DFT results

HSE06 ΔSCF on r2SCAN+rVV10 geometries gives a surface O atom (bonded to 2 Hf, and to Ta of the adsorbate; 0.1 Å above the adsorbate-free surface's top heavy atom) beside reacted TaF5 (split into F4Ta (on Hf and O) and F (on Hf)) on clean m-HfO2(-111) (surface concentration Γ = 0.76 nm⁻²) (remark: its lab check passed, but had no case like this; other products may be lower) an O 1s binding energy (referenced to the vacuum level of the adsorbate-free surface, calibrated to one measured line) of 535.89 eV and an E_B(O 1s) − E_B(substrate O 1s) of 0.40 eV.